monoclinic HgCd2PbSe4 in C2 by GGA-PBEsol -> calculated electronic band gap 0.80 eV
CsTaH6 in R-3 by DD-RSH-CAM -> calculated electronic band gap 5.38 eV